Calculated properties

At the rev-vdW-DF2 level, NO on C₂H₅-precovered Ru(0001) (4.9 C₂H₅/nm²) (surface cell area 1.02 nm²) (remark: the layer has a lower arrangement that the search missed; the search may have missed a lower arrangement of the layer) shows a shortest bond from adsorbate N to surface Ru of 2.01 Å and a N-O bond length within the adsorbate of 1.25 Å.